First-principles data

monoclinic Sr2SiO4 / r2SCAN / mean Bader basin volume (Sr): 16.4 Å³ / mean Bader basin volume (Si): 2.8 Å³ / mean Bader basin volume (O): 15.6 Å³
GaCoIr2 (space group #123) / r2SCAN / sizes of spin moments (with spin-orbit coupling, Ir): 0.43 μB / sizes of spin moments (with spin-orbit coupling, Co): 2.24 μB / net spin moment (with spin-orbit coupling): 3.04 μB per formula unit
Ru2LiNa3O6 (space group #12) / r2SCAN / distance to the next valence band of its spin: 0.08 eV
MgPdAs (space group P4/nmm) / r2SCAN / energy of formation: -0.58 eV per atom